PBEsol run on hcp Re, -0.75% equibiaxial strain in (0001) finished: lowest Γ-point phonon frequency excluding acoustic modes (imaginary reported as negative) = 85.56 cm^-1
SCAN run on PdPtSi2 (P21) finished: density of electronic states g(E) within roughly 0.2 eV on either side of the Fermi level = 0.241 states/eV per atom